Relaxed structures from a DFT study of interstitial H in amorphous In-Sn oxide (In:Sn = 5:1)

They can include metastable forms and reference structures, such as a clean host or a free molecule. Learned potentials proposed many of the starting structures, and made any amorphous part.

A periodic cell (HIn50O95Sn10, charge +1), relaxed in r2SCAN:
156
Lattice="12.685 0 0 0 12.685 0 0 0 12.685" pbc="T T T"
O 1.78 6.504 0.01
O 9.99 2.514 0.28
Sn 9.827 9.763 0.309
In 7.508 12.017 0.451
O 1.994 2.596 0.594
In 8.118 3.367 0.724
O 6.792 6.685 0.754
In 3.161 7.888 0.903
O 2.255 12.533 0.905
H 5 0.796 1.037
O 5.538 12.074 0.963
O 3.983 5.224 1.102
In 9.01 6.419 1.074
O 1.164 9.175 1.073
O 3.672 9.995 1.138
In 10.244 0.695 1.226
O 4.65 1.739 1.208
O 12.381 4.527 1.197
In 1.823 4.769 1.245
O 8.005 1.202 1.309
O 6.472 9.338 1.471
O 9.379 11.356 1.477
O 12.317 0.84 1.58
O 11.184 9.383 1.712
O 6.609 3.599 2.224
O 9.185 4.565 2.204
In 12.666 7.852 2.253
In 2.005 10.809 2.253
In 2.927 1.564 2.429
O 10.894 6.705 2.485
In 5.277 10.667 2.596
O 1.761 6.777 2.725
Sn 6.433 7.748 2.702
O 8.46 7.693 2.684
O 4.354 7.843 2.728
In 4.74 4.422 2.813
In 6.638 1.441 2.908
In 11.227 4.632 2.925
O 2.547 3.685 2.967
In 10.738 10.847 3.163
O 3.631 11.754 3.256
O 10.418 0.246 3.381
O 6.752 12.083 3.375
O 0.128 11.197 3.489
In 12.529 0.874 3.748
O 4.818 2.228 3.787
O 6.39 5.996 3.757
In 7.881 4.41 3.872
O 1.856 0.882 4.028
O 11.129 2.81 3.991
O 8.156 2.309 4.122
Sn 9.891 7.682 4.086
O 2.056 9.318 4.116
Sn 3.014 7.484 4.233
O 6.339 9.299 4.192
O 11.995 8.317 4.256
O 9.439 9.724 4.267
O 3.896 5.53 4.408
O 12.536 5.158 4.598
In 7.778 10.956 4.718
In 2.019 4.552 4.816
O 9.258 5.736 4.764
Sn 9.752 1.434 4.934
Sn 0.362 9.93 5.163
In 3.04 11.972 5.178
O 11.675 1.062 5.749
Sn 4.996 2.465 5.725
O 6.436 3.973 5.691
O 1.024 3.026 5.84
In 5.581 5.971 5.779
O 1.912 6.504 5.843
O 4.276 7.802 5.834
O 8.851 12.548 5.787
In 11.718 3.578 5.952
O 4.83 11.068 5.984
In 12.432 6.795 6.066
O 10.111 7.785 6.129
O 11.351 10.775 6.071
O 1.335 11.411 6.13
In 5.833 9.206 6.329
O 3.594 0.982 6.434
O 3.539 3.625 6.368
O 6.345 1.253 6.51
O 9.624 2.783 6.523
O 0.402 8.666 6.687
O 7.799 10.237 6.712
O 7.14 7.196 6.782
O 11.075 5.373 6.933
In 9.036 6.084 6.861
In 9.863 9.656 7.054
Sn 2.198 2.268 7.207
In 12.37 12.311 7.169
In 7.409 2.949 7.428
In 5.024 12.422 7.518
In 3.064 7.05 7.64
O 4.922 5.843 7.769
In 8.464 12.388 7.798
O 1.078 0.928 8.23
O 8.069 4.753 8.156
O 12.201 3.339 8.258
O 5.27 8.79 8.338
In 10.42 2.275 8.424
O 10.827 0.257 8.524
O 0.411 6.708 8.467
O 2.373 8.758 8.604
O 5.637 2.747 8.703
Sn 0.319 8.82 8.693
O 10.942 8.787 8.658
O 8.388 1.599 8.826
In 6.432 7.119 8.827
O 3.564 11.663 8.75
O 6.592 12.182 8.783
O 2.501 3.258 8.89
In 11.591 5.335 8.987
O 0.15 10.914 8.956
O 9.213 10.865 9.071
In 4.324 4.358 9.174
O 3.085 6.069 9.53
O 9.797 6.269 9.522
In 3.915 9.759 9.587
In 1.816 12.178 9.736
In 0.766 2.782 9.932
O 7.617 8.473 10.111
In 7.337 10.713 10.129
In 6.269 1.391 10.188
O 10.092 3.38 10.18
In 11.047 11.624 10.201
In 8.376 4.774 10.311
In 9.768 8.2 10.29
O 6.476 5.755 10.411
O 0.055 4.802 10.714
In 1.448 6.453 10.654
O 0.447 8.302 10.666
O 2.002 1.263 10.927
O 5.446 10.234 11.043
In 9.156 1.609 11.108
O 2.545 10.576 11.076
O 7.579 0.072 11.159
O 4.633 0.607 11.187
O 4.393 3.957 11.229
O 7.473 2.956 11.359
O 11.007 9.862 11.383
O 12.259 2.158 11.499
O 0.213 11.966 11.481
O 10.197 12.671 11.817
In 0.609 9.937 11.895
In 3.659 2.229 12
O 4.548 7.649 11.98
In 11.29 3.961 12.148
O 8.033 10.206 12.125
O 9.295 5 12.24
In 5.219 5.664 12.154
In 6.449 8.592 12.172
In 4.07 11.477 12.279
O 9.514 7.89 12.389
Sn 0.776 0.946 12.608

A periodic cell (HIn50O95Sn10, charge +1), relaxed in HSE06:
156
Lattice="12.685 0 0 0 12.685 0 0 0 12.685" pbc="T T T"
O 9.996 2.513 0.289
Sn 9.825 9.772 0.29
In 7.511 12.041 0.432
O 1.992 2.599 0.591
In 8.136 3.364 0.738
O 6.795 6.68 0.762
In 3.171 7.91 0.887
O 2.247 12.53 0.911
H 4.982 0.816 1.047
O 5.55 12.065 0.96
O 4.007 5.161 1.096
In 9.004 6.424 1.078
O 1.153 9.185 1.074
O 3.669 9.997 1.116
In 10.259 0.694 1.206
O 4.616 1.74 1.204
O 12.392 4.543 1.196
O 8.009 1.199 1.318
In 1.834 4.795 1.258
O 9.394 11.368 1.438
O 6.453 9.313 1.48
O 12.323 0.826 1.565
O 11.172 9.381 1.694
O 6.631 3.585 2.237
O 9.195 4.573 2.21
In 2.009 10.802 2.247
In 12.661 7.875 2.28
In 2.898 1.602 2.402
O 10.894 6.715 2.504
In 5.293 10.671 2.586
O 1.739 6.769 2.726
Sn 6.418 7.731 2.705
O 8.438 7.657 2.707
O 4.338 7.811 2.717
In 4.758 4.417 2.819
In 6.687 1.438 2.945
In 11.238 4.635 2.918
O 2.541 3.694 2.971
In 10.742 10.855 3.124
O 3.622 11.654 3.29
O 10.418 0.248 3.357
O 6.748 12.081 3.401
O 0.118 11.167 3.49
In 12.537 0.849 3.728
O 4.848 2.231 3.782
O 6.377 5.981 3.765
In 7.89 4.413 3.87
O 1.864 0.861 3.983
O 11.155 2.813 3.99
O 8.186 2.32 4.146
Sn 9.874 7.688 4.088
O 2.01 9.264 4.119
Sn 3.006 7.466 4.226
O 6.332 9.288 4.19
O 9.443 9.734 4.205
O 11.974 8.305 4.278
O 3.889 5.517 4.408
O 12.544 5.155 4.593
In 7.797 10.939 4.709
In 2.018 4.541 4.821
O 9.252 5.733 4.766
Sn 9.788 1.429 4.93
Sn 0.345 9.918 5.172
In 3.034 11.965 5.184
O 11.698 1.001 5.699
Sn 4.985 2.466 5.713
O 6.42 3.968 5.716
In 5.566 5.963 5.791
O 1.916 6.492 5.849
O 4.272 7.788 5.823
O 8.845 12.564 5.779
O 1.012 3.039 5.863
In 11.714 3.604 5.946
In 12.45 6.797 6.031
O 4.805 11.064 6.015
O 10.028 7.81 6.118
O 11.349 10.746 6.105
O 1.323 11.399 6.109
In 5.814 9.211 6.316
O 3.582 0.981 6.42
O 3.528 3.603 6.361
O 6.311 1.276 6.54
O 9.712 2.778 6.505
O 0.381 8.652 6.697
O 7.795 10.225 6.685
In 9.029 6.076 6.841
O 7.124 7.151 6.811
O 11.099 5.42 6.925
In 9.854 9.654 7.087
Sn 2.19 2.256 7.202
In 12.366 12.301 7.163
In 7.368 2.963 7.462
In 5.017 12.43 7.519
In 3.056 7.052 7.646
O 4.9 5.839 7.78
In 8.438 12.4 7.777
O 1.083 0.916 8.21
O 8.153 4.714 8.158
O 12.185 3.358 8.277
O 5.265 8.793 8.326
In 10.415 2.28 8.425
O 10.864 0.275 8.536
O 0.417 6.727 8.518
O 2.373 8.764 8.593
O 5.639 2.768 8.749
Sn 0.316 8.821 8.701
O 10.935 8.784 8.679
O 8.388 1.6 8.787
In 6.416 7.131 8.837
O 3.562 11.693 8.757
O 6.586 12.18 8.776
O 2.487 3.24 8.881
In 11.601 5.354 8.979
O 0.154 10.908 8.961
O 9.203 10.894 9.041
In 4.288 4.358 9.176
O 3.055 6.062 9.523
O 9.827 6.254 9.576
In 3.911 9.788 9.555
In 1.809 12.19 9.732
In 0.755 2.799 9.934
O 7.625 8.491 10.105
In 7.343 10.719 10.124
In 6.266 1.403 10.209
O 10.082 3.349 10.195
In 11.047 11.631 10.192
In 8.396 4.774 10.324
In 9.762 8.186 10.3
O 6.511 5.777 10.417
O 0.046 4.81 10.716
In 1.433 6.462 10.656
O 0.476 8.333 10.674
O 1.998 1.27 10.921
O 5.445 10.231 11.021
O 7.581 0.085 11.146
In 9.155 1.62 11.111
O 2.559 10.601 11.065
O 4.638 0.627 11.208
O 4.396 3.964 11.222
O 7.483 2.957 11.377
O 10.989 9.873 11.37
O 12.287 2.177 11.518
O 0.217 11.967 11.482
O 10.203 0.008 11.791
In 0.633 9.957 11.892
In 3.652 2.246 11.998
O 4.575 7.639 11.998
O 8.019 10.22 12.131
In 11.297 3.959 12.157
In 5.229 5.662 12.155
In 6.449 8.604 12.177
O 9.306 4.996 12.257
In 4.087 11.479 12.269
O 9.491 7.905 12.398
Sn 0.788 0.943 12.603
O 1.838 6.501 12.68

A periodic cell (In50O95Sn10), relaxed in r2SCAN:
155
Lattice="12.685 0 0 0 12.685 0 0 0 12.685" pbc="T T T"
O 1.711 6.542 -0.001
O 9.998 2.513 0.278
Sn 9.835 9.759 0.316
In 7.492 12 0.438
O 1.898 2.637 0.536
In 8.128 3.37 0.729
O 6.792 6.698 0.748
In 3.169 7.856 0.915
O 2.252 12.561 0.918
O 3.911 5.352 1.102
In 9.009 6.424 1.072
O 1.166 9.186 1.076
O 3.68 10.004 1.147
O 5.564 12.132 1.052
In 10.226 0.689 1.225
O 12.328 4.548 1.187
In 1.759 4.783 1.216
O 8.001 1.2 1.262
O 4.549 2.167 1.371
O 6.475 9.341 1.484
O 9.371 11.349 1.483
O 12.305 0.83 1.57
O 11.191 9.394 1.722
O 6.611 3.653 2.202
O 9.177 4.577 2.202
In 12.667 7.859 2.245
In 2.009 10.792 2.264
In 2.889 1.492 2.414
O 10.9 6.714 2.477
In 4.594 4.15 2.63
O 8.491 7.755 2.646
In 5.286 10.676 2.616
In 6.434 1.39 2.675
O 1.759 6.785 2.706
Sn 6.45 7.754 2.725
O 4.369 7.883 2.737
O 2.421 3.653 2.939
In 11.202 4.647 2.94
In 10.734 10.852 3.175
O 3.616 11.763 3.264
O 10.411 0.25 3.381
O 6.72 12.106 3.422
O 0.128 11.187 3.497
In 12.501 0.89 3.749
O 4.795 2.164 3.848
In 7.845 4.381 3.859
O 6.516 6.092 3.854
O 1.824 0.873 4.048
O 8.081 2.263 4.037
O 11.103 2.815 3.985
Sn 9.891 7.684 4.077
O 2.061 9.292 4.116
Sn 3.035 7.444 4.209
O 6.353 9.313 4.205
O 3.939 5.466 4.297
O 11.998 8.306 4.26
O 9.443 9.736 4.296
O 12.546 5.143 4.597
O 9.3 5.708 4.727
In 7.772 10.978 4.726
In 2.055 4.531 4.805
Sn 9.682 1.46 4.899
Sn 0.375 9.918 5.163
In 3.042 11.98 5.189
Sn 5.058 2.437 5.747
O 6.474 3.957 5.72
In 5.565 5.933 5.744
O 11.647 1.09 5.753
O 1.949 6.476 5.835
O 4.287 7.772 5.817
O 8.88 12.54 5.795
O 1.044 3.033 5.855
In 11.726 3.555 5.948
O 4.818 11.038 5.996
In 12.457 6.771 6.051
O 10.094 7.784 6.121
O 11.373 10.768 6.078
O 1.344 11.396 6.141
In 5.847 9.178 6.329
O 3.581 3.604 6.353
O 3.621 0.964 6.456
O 9.592 2.789 6.519
O 6.381 1.232 6.584
O 0.423 8.641 6.681
O 7.791 10.246 6.724
In 9.029 6.07 6.811
O 7.14 7.199 6.784
O 11.081 5.369 6.926
In 9.86 9.661 7.039
Sn 2.233 2.271 7.204
In 12.38 12.327 7.158
In 7.427 2.965 7.469
In 5.031 12.385 7.529
In 3.111 7.08 7.642
O 4.933 5.824 7.754
In 8.447 12.396 7.794
O 1.108 0.929 8.22
O 8.082 4.786 8.166
O 12.204 3.334 8.252
O 5.233 8.755 8.341
In 10.428 2.271 8.417
O 10.857 0.262 8.529
O 0.414 6.707 8.484
O 2.38 8.771 8.615
O 10.947 8.795 8.645
O 5.657 2.768 8.736
Sn 0.325 8.826 8.685
O 8.407 1.593 8.844
In 6.447 7.106 8.816
O 3.584 11.652 8.785
O 6.592 12.174 8.801
O 2.508 3.286 8.876
In 11.591 5.327 8.981
O 0.166 10.918 8.956
O 9.224 10.879 9.065
In 4.333 4.371 9.198
O 3.108 6.097 9.538
O 9.826 6.269 9.567
In 3.924 9.75 9.642
In 1.833 12.186 9.75
In 0.791 2.78 9.93
O 7.627 8.476 10.097
In 7.355 10.709 10.132
In 6.262 1.4 10.216
O 10.087 3.39 10.168
In 11.059 11.629 10.2
In 8.38 4.787 10.321
In 9.783 8.21 10.289
O 6.472 5.757 10.412
In 1.443 6.461 10.635
O 0.068 4.79 10.706
O 0.454 8.322 10.658
O 2.021 1.27 10.93
In 9.159 1.607 11.108
O 5.465 10.261 11.073
O 2.574 10.608 11.119
O 7.581 0.065 11.152
O 4.641 0.647 11.247
O 4.385 3.975 11.252
O 12.227 2.137 11.448
O 7.48 2.958 11.357
O 11.011 9.868 11.385
O 0.219 11.968 11.482
O 10.194 12.664 11.816
In 0.635 9.945 11.894
O 4.538 7.67 11.965
In 3.693 2.256 12.117
In 11.286 3.955 12.128
O 8.044 10.193 12.125
O 9.289 4.998 12.244
In 5.212 5.682 12.164
In 6.442 8.605 12.189
In 4.103 11.545 12.349
O 9.539 7.887 12.388
Sn 0.761 0.968 12.59

A periodic cell (In50O95Sn10), relaxed in HSE06:
155
Lattice="12.685 0 0 0 12.685 0 0 0 12.685" pbc="T T T"
O 9.998 2.511 0.28
Sn 9.825 9.77 0.295
In 7.492 12.035 0.423
O 1.904 2.628 0.541
In 8.142 3.369 0.741
O 6.795 6.687 0.759
In 3.18 7.856 0.909
O 2.25 12.552 0.923
O 5.569 12.07 1.019
O 3.929 5.311 1.097
In 9.004 6.428 1.075
O 1.139 9.198 1.077
O 3.664 9.985 1.125
In 10.246 0.69 1.198
O 12.34 4.553 1.185
In 1.768 4.801 1.228
O 8.002 1.205 1.282
O 4.535 2.176 1.381
O 9.386 11.368 1.44
O 6.459 9.306 1.498
O 12.315 0.818 1.554
O 11.166 9.387 1.704
O 6.632 3.643 2.223
O 9.186 4.585 2.207
In 12.66 7.881 2.271
In 2.013 10.773 2.261
In 2.865 1.515 2.377
O 10.902 6.722 2.494
In 4.601 4.122 2.624
In 5.295 10.67 2.599
O 1.744 6.784 2.701
Sn 6.437 7.732 2.735
O 8.471 7.713 2.67
O 4.359 7.852 2.737
In 6.526 1.411 2.772
O 2.419 3.658 2.942
In 11.213 4.649 2.93
In 10.738 10.864 3.13
O 3.609 11.663 3.292
O 10.415 0.257 3.354
O 6.722 12.097 3.427
O 0.116 11.156 3.497
In 12.513 0.867 3.729
O 4.84 2.168 3.858
In 7.857 4.401 3.861
O 6.51 6.088 3.879
O 1.837 0.852 3.999
O 11.131 2.82 3.988
O 8.124 2.288 4.073
Sn 9.878 7.692 4.079
O 2.014 9.238 4.119
Sn 3.028 7.425 4.205
O 6.347 9.305 4.206
O 9.449 9.75 4.229
O 3.934 5.452 4.3
O 11.976 8.292 4.282
O 12.554 5.142 4.588
O 9.301 5.711 4.735
In 7.79 10.958 4.707
In 2.057 4.519 4.807
Sn 9.73 1.454 4.901
Sn 0.356 9.907 5.172
In 3.036 11.977 5.19
O 11.671 1.031 5.705
Sn 5.048 2.447 5.753
O 6.464 3.954 5.752
In 5.553 5.928 5.761
O 1.952 6.463 5.838
O 4.279 7.76 5.811
O 8.865 12.56 5.777
O 1.032 3.045 5.871
In 11.722 3.588 5.943
In 12.48 6.774 6.014
O 4.791 11.037 6.026
O 10.002 7.821 6.111
O 11.37 10.742 6.114
O 1.332 11.389 6.114
In 5.826 9.184 6.317
O 3.608 0.968 6.442
O 3.566 3.588 6.354
O 9.677 2.784 6.505
O 6.349 1.253 6.612
O 0.402 8.629 6.69
O 7.784 10.247 6.694
In 9.023 6.075 6.798
O 7.123 7.165 6.815
O 11.106 5.422 6.916
In 9.849 9.669 7.078
Sn 2.22 2.263 7.2
In 12.378 12.317 7.152
In 7.405 2.977 7.497
In 5.013 12.396 7.531
In 3.103 7.077 7.648
O 4.913 5.822 7.768
In 8.39 12.404 7.759
O 1.113 0.918 8.198
O 8.166 4.752 8.166
O 12.192 3.356 8.265
O 5.227 8.76 8.327
In 10.43 2.27 8.418
O 0.418 6.726 8.531
O 10.919 0.286 8.554
O 2.378 8.77 8.606
Sn 0.319 8.827 8.693
O 10.938 8.796 8.666
O 8.413 1.588 8.8
O 5.664 2.789 8.773
In 6.431 7.125 8.829
O 3.572 11.68 8.787
O 6.572 12.169 8.799
O 2.499 3.263 8.872
In 11.603 5.345 8.971
O 0.173 10.91 8.962
O 9.21 10.922 9.025
In 4.3 4.369 9.2
O 3.073 6.082 9.528
O 9.859 6.256 9.618
In 3.916 9.779 9.603
In 1.82 12.199 9.746
In 0.781 2.796 9.933
O 7.641 8.501 10.082
In 7.359 10.717 10.128
In 6.25 1.418 10.24
O 10.077 3.357 10.18
In 11.058 11.636 10.19
In 8.402 4.79 10.33
In 9.776 8.197 10.298
O 6.513 5.785 10.419
In 1.428 6.471 10.637
O 0.059 4.797 10.706
O 0.474 8.35 10.666
O 2.013 1.274 10.924
O 5.458 10.248 11.043
O 7.577 0.084 11.141
In 9.153 1.619 11.101
O 2.581 10.627 11.102
O 4.403 3.981 11.247
O 4.641 0.669 11.273
O 7.488 2.961 11.373
O 10.98 9.878 11.367
O 12.254 2.156 11.469
O 0.218 11.965 11.489
O 10.194 0.003 11.787
In 0.658 9.962 11.891
O 4.565 7.655 11.986
In 3.7 2.277 12.13
In 11.291 3.952 12.134
O 8.021 10.211 12.132
In 5.23 5.68 12.167
In 6.433 8.621 12.199
O 9.3 4.994 12.259
In 4.106 11.532 12.332
O 9.506 7.903 12.395
Sn 0.775 0.963 12.583
O 1.76 6.533 12.671

A periodic cell (HIn50O95Sn10, charge +1), relaxed in r2SCAN:
156
Lattice="12.685 0 0 0 12.685 0 0 0 12.685" pbc="T T T"
O 1.661 6.548 0.051
O 9.986 2.506 0.278
Sn 9.838 9.757 0.302
In 7.49 11.987 0.434
O 1.905 2.631 0.544
In 8.115 3.358 0.719
O 6.796 6.683 0.714
In 3.174 7.828 0.909
O 2.25 12.548 0.905
O 5.561 12.11 1.043
O 3.897 5.361 1.113
In 9.016 6.417 1.057
O 1.163 9.188 1.071
O 3.675 9.976 1.134
In 10.224 0.684 1.221
O 12.309 4.541 1.162
In 1.74 4.759 1.23
O 7.99 1.194 1.256
O 4.556 2.149 1.374
O 6.44 9.308 1.473
O 9.368 11.344 1.47
O 12.305 0.822 1.566
O 11.196 9.393 1.709
O 6.596 3.672 2.187
O 9.161 4.575 2.189
In 12.657 7.847 2.215
In 2.008 10.774 2.27
In 2.898 1.461 2.413
O 10.885 6.713 2.474
In 4.578 4.137 2.636
O 8.466 7.743 2.623
In 5.281 10.674 2.613
In 6.439 1.389 2.679
O 1.74 6.777 2.719
Sn 6.435 7.751 2.745
O 4.359 7.87 2.729
O 2.424 3.633 2.936
In 11.182 4.629 2.912
In 10.743 10.854 3.156
O 3.606 11.763 3.258
O 10.407 0.248 3.375
O 6.718 12.099 3.414
O 0.129 11.184 3.511
In 12.498 0.886 3.742
O 4.799 2.163 3.846
In 7.828 4.395 3.851
O 6.498 6.099 3.879
O 8.069 2.276 4.043
O 11.096 2.807 3.978
O 1.822 0.881 4.053
Sn 9.857 7.691 4.057
O 2.051 9.287 4.122
Sn 3.024 7.443 4.198
O 6.344 9.313 4.199
O 3.924 5.469 4.296
O 11.991 8.299 4.255
O 9.443 9.739 4.259
O 12.548 5.109 4.537
O 9.299 5.705 4.717
In 7.784 10.98 4.715
In 2.05 4.516 4.788
Sn 9.682 1.466 4.89
Sn 0.377 9.919 5.181
In 3.029 12.014 5.188
O 11.655 1.095 5.749
Sn 5.063 2.437 5.744
O 6.462 3.971 5.74
In 5.51 5.919 5.773
O 1.913 6.462 5.811
O 4.254 7.779 5.823
O 8.888 12.542 5.784
O 1.057 3.055 5.888
In 11.735 3.554 5.938
In 12.427 6.791 5.883
O 4.799 11.05 5.983
O 10.036 7.799 6.101
O 11.386 10.754 6.105
O 1.352 11.393 6.16
O 3.606 3.631 6.343
In 5.826 9.191 6.312
O 3.62 0.997 6.467
O 9.608 2.8 6.513
O 6.395 1.225 6.561
O 0.434 8.592 6.684
O 7.79 10.239 6.705
In 9.026 6.063 6.796
O 7.088 7.145 6.792
O 11.134 5.427 6.886
In 9.867 9.658 7.063
Sn 2.271 2.342 7.243
In 12.398 12.349 7.156
In 7.451 2.942 7.446
In 5.045 12.402 7.504
In 2.996 7.101 7.6
O 4.754 5.874 7.798
In 8.44 12.375 7.778
O 8.095 4.768 8.149
O 1.128 0.998 8.244
O 12.191 3.36 8.247
O 5.29 8.82 8.345
In 10.431 2.267 8.419
O 10.876 0.263 8.529
O 0.61 6.679 8.599
O 10.983 8.729 8.633
O 2.41 8.794 8.6
O 5.665 2.74 8.717
Sn 0.35 8.846 8.685
O 8.408 1.569 8.824
In 6.442 7.137 8.816
O 3.578 11.706 8.758
O 6.59 12.148 8.795
O 2.504 3.461 8.886
In 11.642 5.362 8.925
O 0.182 10.93 8.941
O 9.239 10.848 9.036
In 4.447 4.373 9.26
O 9.859 6.241 9.555
In 3.946 9.826 9.592
In 1.837 12.218 9.75
In 0.796 2.791 9.92
O 3.223 6.281 9.876
O 7.644 8.436 10.111
In 7.367 10.681 10.123
In 6.268 1.363 10.204
O 10.065 3.353 10.176
In 11.067 11.638 10.195
In 8.378 4.765 10.291
O 6.395 5.683 10.329
In 9.813 8.184 10.29
H 3.76 6.859 10.479
O 0.027 4.787 10.704
In 1.302 6.478 10.72
O 0.45 8.383 10.665
O 2.035 1.304 10.923
O 7.59 0.033 11.141
In 9.149 1.59 11.106
O 5.468 10.235 11.067
O 2.584 10.624 11.094
O 4.644 0.623 11.237
O 7.46 2.94 11.344
O 4.405 3.954 11.29
O 12.232 2.141 11.438
O 11.005 9.879 11.368
O 0.23 11.995 11.461
O 10.199 12.659 11.815
O 4.527 7.578 11.899
In 0.648 9.991 11.908
In 3.701 2.224 12.126
In 11.255 3.941 12.107
O 8.035 10.166 12.126
O 9.248 4.988 12.223
In 5.293 5.603 12.241
In 6.425 8.59 12.18
In 4.1 11.529 12.349
O 9.583 7.873 12.384
Sn 0.761 0.983 12.589

A periodic cell (HIn50O95Sn10, charge +1), relaxed in HSE06:
156
Lattice="12.685 0 0 0 12.685 0 0 0 12.685" pbc="T T T"
O 1.724 6.54 0.025
O 9.991 2.503 0.278
Sn 9.822 9.767 0.287
In 7.494 12.027 0.427
O 1.911 2.623 0.55
In 8.136 3.359 0.731
O 6.797 6.673 0.716
In 3.189 7.837 0.886
O 2.251 12.542 0.912
O 5.567 12.054 1.009
O 3.922 5.311 1.1
In 9.014 6.42 1.063
O 1.137 9.198 1.079
O 3.66 9.959 1.105
In 10.248 0.685 1.196
O 12.327 4.549 1.171
In 1.754 4.786 1.247
O 7.996 1.202 1.277
O 4.542 2.159 1.383
O 9.381 11.363 1.436
O 6.423 9.273 1.477
O 12.318 0.812 1.554
O 11.171 9.388 1.692
O 6.624 3.656 2.207
O 9.18 4.582 2.195
In 12.651 7.875 2.256
In 2.014 10.757 2.265
In 2.87 1.496 2.374
O 10.891 6.723 2.494
In 4.592 4.109 2.627
In 5.293 10.666 2.59
O 1.719 6.763 2.712
Sn 6.426 7.73 2.745
O 8.452 7.703 2.651
O 4.348 7.833 2.713
In 6.525 1.411 2.767
O 2.427 3.643 2.943
In 11.203 4.639 2.916
In 10.748 10.864 3.117
O 3.604 11.655 3.286
O 10.417 0.256 3.35
O 6.722 12.092 3.41
O 0.119 11.152 3.51
In 12.513 0.861 3.729
O 4.846 2.167 3.858
In 7.85 4.409 3.85
O 6.498 6.088 3.888
O 1.839 0.853 4.003
O 11.125 2.819 3.99
O 8.114 2.296 4.076
Sn 9.851 7.697 4.068
O 2.003 9.228 4.119
Sn 3.018 7.418 4.178
O 6.342 9.307 4.187
O 9.45 9.751 4.203
O 3.926 5.454 4.297
O 11.967 8.285 4.287
O 12.567 5.117 4.551
O 9.301 5.709 4.727
In 7.802 10.963 4.686
In 2.061 4.511 4.801
Sn 9.73 1.46 4.892
Sn 0.359 9.906 5.19
In 3.027 12.006 5.184
O 11.678 1.039 5.708
Sn 5.06 2.44 5.752
O 6.456 3.962 5.767
In 5.516 5.91 5.772
O 1.947 6.471 5.827
O 4.277 7.776 5.778
O 8.877 12.553 5.762
O 1.05 3.063 5.897
In 11.733 3.585 5.941
In 12.477 6.784 5.897
O 4.772 11.044 6.019
O 9.934 7.84 6.1
O 11.383 10.734 6.134
O 1.341 11.387 6.13
O 3.596 3.606 6.348
In 5.819 9.202 6.293
O 3.609 0.993 6.454
O 9.677 2.786 6.504
O 6.369 1.236 6.595
O 0.415 8.592 6.7
O 7.765 10.249 6.675
In 9.021 6.07 6.786
O 7.074 7.117 6.819
O 11.145 5.467 6.885
In 9.85 9.676 7.09
Sn 2.256 2.326 7.235
In 12.399 12.334 7.154
In 7.441 2.955 7.469
In 5.012 12.407 7.517
In 3.096 7.186 7.574
In 8.351 12.387 7.728
O 4.748 5.856 7.792
O 8.177 4.739 8.148
O 1.138 0.984 8.227
O 12.18 3.373 8.257
O 5.188 8.742 8.3
In 10.433 2.259 8.417
O 10.966 0.295 8.57
O 0.533 6.703 8.645
O 2.384 8.782 8.621
O 5.68 2.766 8.748
Sn 0.322 8.835 8.7
O 10.954 8.758 8.654
O 8.417 1.559 8.784
In 6.437 7.15 8.825
O 3.559 11.71 8.768
O 6.555 12.15 8.8
O 2.495 3.422 8.882
In 11.62 5.36 8.935
O 0.187 10.916 8.953
O 9.213 10.915 8.989
In 4.401 4.366 9.241
O 9.868 6.242 9.605
In 3.93 9.833 9.578
In 1.819 12.22 9.75
In 0.781 2.792 9.919
O 3.203 6.274 9.869
O 7.641 8.481 10.079
In 7.378 10.718 10.135
In 6.256 1.396 10.231
O 10.064 3.334 10.177
In 11.065 11.643 10.188
In 8.4 4.77 10.305
O 6.448 5.718 10.339
In 9.792 8.183 10.298
H 3.742 6.833 10.476
O 0.022 4.787 10.708
In 1.282 6.489 10.713
O 0.448 8.403 10.685
O 2.025 1.299 10.921
O 5.462 10.225 11.03
O 7.582 0.062 11.137
In 9.151 1.604 11.099
O 2.588 10.639 11.089
O 4.644 0.653 11.26
O 4.434 3.956 11.268
O 10.954 9.887 11.347
O 7.477 2.946 11.358
O 12.257 2.155 11.461
O 0.225 11.984 11.477
O 10.195 12.68 11.79
O 4.549 7.571 11.899
In 0.671 10 11.911
In 3.703 2.252 12.135
In 11.271 3.937 12.124
O 8.01 10.191 12.135
O 9.27 4.984 12.241
In 5.302 5.609 12.229
In 6.419 8.605 12.18
In 4.102 11.527 12.332
O 9.525 7.893 12.389
Sn 0.776 0.975 12.585
